Computed values

At the HSE06 hybrid DFT level, hexagonal BN (ε = +1% along [11-20], all other strain components zero) shows a computed VBM–CBM gap of 5.44 eV. In experiments on unstrained BN (hexagonal (α-BN), P63/mmc), the band gap is 6.0 eV (approximate). According to r2SCAN meta-GGA, rhombohedral LaAlO3 (R-3c) (shear strain of +0.75% between the [1-100] and [11-20] directions) (remark: doubtful: the cell may not be fully relaxed) has an energy relative to the unstrained structure of 0.202 meV/atom and a shearing stress of 0.862 GPa. At the DFT (PBEsol) level, Co4N (Pm-3m) shows a V/N of 9.9 Å^3/atom. According to PET-MAD-S 1.6 (machine-learned potential), Pb3Ge2S3Se2 (R3m) has a V/N of 25.3 Å^3/atom. According to DFT-LDA, InAsS (P21/m) ([100] axis strained uniaxially by +0.8%) has an energy relative to the unstrained structure of 0.283 meV/atom and a σ (uniaxial, tension positive) of 0.556 GPa. According to r2SCAN meta-GGA, SnCo3Ge2 (P6/mmm) has a formation enthalpy of -0.08 eV per atom. According to r2SCAN meta-GGA, CsRbGa2O4 (I-4) has a formation enthalpy of -1.99 eV per atom. According to AM05, SrAgLiGe2 (I-4m2) (remark: doubtful: it includes the strain energy of another functional's geometry) has a formation enthalpy of -0.43 eV per atom. At the OFR2 level, Sn2AsI (R-3m) shows a density of states within about 0.2 eV of the Fermi energy of 0.109 states/eV per atom. At the r2SCAN meta-GGA level, GaAl2N3 (P-3m1) (pressure: 4 GPa) shows a V/N of 8.5 Å^3/atom. At the DFT (PBEsol) level, ordered Cs0.5Rb1.5KTlTe2 (Pm) shows a computed VBM–CBM gap of 1.33 eV. According to PBEsol+U, NiF3 (Pm-3m) has a density of states within about 0.2 eV of the Fermi energy of 0.291 states/eV per atom, an average electron speed at the Fermi level of 3.188 10⁵ m/s, a near-EF spin polarization of 73.26 % and a maximum site-projected spin moment of 1.259 μ_B. According to r2SCAN meta-GGA, K2GeH6 (P-3m1) has a ρ_calc of 2.270 g/cm³, a ⟨dNN⟩ of 1.918 Å, a unit-cell edge length a of 5.429 Å, a c-axis length of 4.495 Å and an average of the 6 shortest interatomic distances from the Ge site of 1.685 Å. At the SevenNet-0 (machine-learned potential) level, AlIn3O6 (R3) shows a C44 of 59.83 GPa, a νH of 0.323, a vL (polycrystal) of 6.167 km s⁻¹, a shear sound speed (polycrystalline) of 3.151 km s⁻¹ and a Debye temperature from elastic wave velocities of 459.0 K. At the PET-OMAD-S (machine-learned potential) level, ordered Ga0.5Al0.5N (R-3m) (pressure: 3 GPa) shows a V/N of 8.8 Å^3/atom. At the r2SCAN meta-GGA level, ordered Ba0.5Ca0.5AuAs0.25P0.75 (Cm) shows a ρ_calc of 7.700 g/cm³, a ⟨dNN⟩ of 2.758 Å, a unit-cell edge length a of 18.61 Å, a b-axis lattice constant of 4.379 Å, a c-axis length of 7.594 Å and an angle β between the conventional lattice vectors a and c of 114.1 °. According to r2SCAN meta-GGA, Zn2InNO2 (Cmc21) has a formation enthalpy of -1.09 eV per atom. At the PET-OMAD-S+D3(BJ) (machine-learned potential) level, CsMgAgS2 (Cmme) (+3% equibiaxial strain in (010), other strain components zero) shows a min. optical phonon freq. at Γ (imag. as negative) of 31.26 1/cm. At the DFT (PBEsol) level, ordered Hg0.8Zn0.2S0.6Se0.4 (R3m) shows a computed VBM–CBM gap of 0.00 eV. According to PET-OMAD-S (machine-learned potential), TaAs (I41md) has a bulk modulus B0 of 179 GPa. At the r2SCAN meta-GGA level, InGa5As3Sb3 (P3m1) shows a unit-cell edge length a of 4.232 Å, a c-axis length of 20.71 Å, a ρ_calc of 5.445 g/cm³, a ⟨dNN⟩ of 2.551 Å, a smallest first-neighbour distance of indium of 2.617 Å and a maximum first-shell bond length around indium of 2.646 Å. According to DFT (PBEsol), Zr3MoRu2 (P4/mmm) has a min. optical phonon freq. at Γ (imag. as negative) of 86.13 1/cm. According to PET-OMat-S+D3(BJ) (machine-learned potential), Te4As3PI4 (P3m1) ([1-100] axis strained uniaxially by +2.4%) has a min. optical phonon freq. at Γ (imag. as negative) of 54.83 1/cm. According to r2SCAN meta-GGA, BaPtInSn2 (Imm2) has a formation enthalpy of -0.73 eV per atom.